Computed values

Crystal & Symmetry & Case & Method & Remark & Formation energy per atom [eV atom⁻¹] \\
\hline
orthorhombic Sc4AsTe3 & No. 65 & - & PET-OMAD-S (machine-learned potential) & - & -1.30 \\
cubic intermetallic LuPt7 & No. 225 & - & DFT-PBEsol & - & -0.50 \\
Cr3Si-type V3Pt & - & - & DFT-PBEsol & - & -0.45 \\
monoclinic GaSeF & No. 12 & - & SCAN+rVV10 & - & -1.51 \\
monoclinic GaBNP & No. 12 & - & DFT-r2SCAN & doubtful: it includes the strain energy of another functional's geometry & -0.37 \\
rhombohedral CaSnC2O6 & No. 148 & - & SevenNet-l3i5 (machine-learned potential) & - & -1.81 \\
monoclinic Li3AgH4Se4 & No. 3 & - & DFT-r2SCAN & - & -0.57 \\
Cd2Hg3ZnS6 & P3m1 & - & DFT-r2SCAN & - & -0.54 \\
monoclinic MoSSe & No. 8 & - & rev-vdW-DF2 & - & -0.86 \\
rhombohedral intermetallic NbCr4Mo2 & No. 166 & - & DFT-r2SCAN & - & 0.23 \\
CdGePAs & I212121 & - & PBEsol+D3 & doubtful: it includes the strain energy of another functional's geometry & -0.06 \\
orthorhombic In8P7As & No. 42 & - & DFT-HSE06 & doubtful: it includes the strain energy of another functional's geometry & -0.33 \\
cubic La3NiO (lanthanum nickel oxide) & No. 221 & - & DFT-PBEsol & - & -1.02 \\
monoclinic CuAgSi4As6 & No. 8 & - & DFT-r2SCAN & doubtful: it includes the strain energy of another functional's geometry & -0.05 \\
orthorhombic intermetallic Ta2Nb2Ru5 & No. 71 & - & PET-OMat-S (machine-learned potential) & - & -0.19 \\
tetragonal BaCuSeF & No. 129 & - & DFT (LDA) & - & -2.13 \\
Pb2Zn2Se3Te & C2 & - & DFT-r2SCAN & - & -0.55 \\
orthorhombic intermetallic Pt5Au & No. 65 & - & DFT-PBEsol & - & 0.05 \\
trigonal GaSb5Te9 & No. 156 & - & rVV10 & - & -0.12 \\
cubic Ba4Al6O12Te & No. 217 & - & DFT-HSE06 & - & -3.14 \\
cubic Ti4GaS8 (titanium gallium sulfide) & No. 216 & - & DFT-PBEsol & - & -1.34 \\
orthorhombic La4GePTe2 & No. 74 & ordered Imma structure with 46% unlike-atom pairs & MACE-MPA-0 (machine-learned potential) & - & -1.50 \\
KBi2NbS6 & C2/m & - & DFT-PBEsol & - & -0.67 \\
ZrFeSi & P4/nmm & - & DFT-PBEsol & - & -0.82 \\
cubic intermetallic Ti3Mo5 & No. 229 & - & r2SCAN+rVV10 & - & -0.06 \\
monoclinic Hf2TiIrO8 (hafnium titanium iridium oxide) & No. 12 & - & DFT (LDA) & doubtful: it includes the strain energy of another functional's geometry & -3.13 \\
monoclinic intermetallic RhNi2Cu5 & No. 12 & - & DFT-r2SCAN & - & 0.06 \\
Mg5ZnS4Te2 & P3m1 & - & PET-MAD-S 1.6+D3(BJ) (machine-learned potential) & - & -1.32 \\
trigonal In2Al4P3As3 & No. 156 & - & DFT-PBEsol & - & -0.38 \\
AlGa3Sn4O14 & P1 & - & DFT-PBEsol & - & -1.85 \\
trigonal TaSiC2 & No. 156 & - & DFT (LDA) & doubtful: it includes the strain energy of another functional's geometry & 0.08 \\
rhombohedral KSmS2 (potassium samarium sulfide) & No. 166 & - & DFT-PBEsol & - & -1.73 \\